First-principles data

ScB7N8 (Imm2) by r2SCAN+D3(BJ) → density of states within about 0.4 eV of the Fermi level 0.102 states/eV per atom
Hf8C3N3 (C2/m), +2% biaxial strain in the (001) plane, other dimensions held by r2SCAN → density of states within about 0.4 eV of the Fermi level 0.425 states/eV per atom, energy relative to the unstrained cell 16.48 meV/atom, mean in-plane stress, positive in tension 9.501 GPa
Si6C5Ge (Cm) by PBE (remark: doubtful) → density of states within about 0.4 eV of the Fermi level 0.103 states/eV per atom
Fe2PtMn9 (P4/mmm) by PBE → density of states within about 0.4 eV of the Fermi level 1.409 states/eV per atom
ZrTi3S8 (C222), -0.5% biaxial strain in the (001) plane by PBE → density of states within about 0.4 eV of the Fermi level 0.213 states/eV per atom, energy relative to the unstrained cell 0.338 meV/atom, mean in-plane stress, positive in tension -0.357 GPa
Nb4S5Se3 (P3m1), +3% biaxial strain in the (0001) plane by LDA (remark: doubtful) → density of states within about 0.4 eV of the Fermi level 0.729 states/eV per atom
NbWMo2Se8 (P-6m2), +0.75% uniaxial strain along [1-100] by r2SCAN+rVV10 → density of states within about 0.4 eV of the Fermi level 0.221 states/eV per atom
CoNi3Si8 (Cmmm), +4.5% uniaxial strain along [010] by LAK → density of states within about 0.4 eV of the Fermi level 0.169 states/eV per atom
TaNbCN (Amm2), started as Pm by PBEsol → density of states within about 0.4 eV of the Fermi level 0.412 states/eV per atom
NiS (Fm-3m), +3% uniaxial strain along [111] by LDA → density of states within about 0.4 eV of the Fermi level 0.776 states/eV per atom, largest spin moment on one atom 0.000 μB; vs experimental value: unstrained NiS (nickel arsenide structure, P63/mmc): ordered moment = 1.7 μB (for Ni, low-temperature antiferromagnetic phase)
Cd2ZnO3 (P4mm) by rev-vdW-DF2 → density of states within about 0.4 eV of the Fermi level 0.085 states/eV per atom
HfNbV2O8 (C2/m) by PBE (remark: doubtful) → density of states within about 0.4 eV of the Fermi level 0.499 states/eV per atom, spin polarisation near the Fermi level 98.42 %
Pd3Ga7 (Im-3m) by PBEsol → density of states within about 0.4 eV of the Fermi level 0.235 states/eV per atom
Ge2BiSb3Se8 (Pm) by PBEsol → density of states within about 0.4 eV of the Fermi level 0.353 states/eV per atom
CrN (I4/mmm), -1% uniaxial strain along [001] by PBEsol (remark: doubtful) → density of states within about 0.4 eV of the Fermi level 0.637 states/eV per atom
orthorhombic PtSi (Pnma) by r2SCAN → density of states within about 0.4 eV of the Fermi level 0.228 states/eV per atom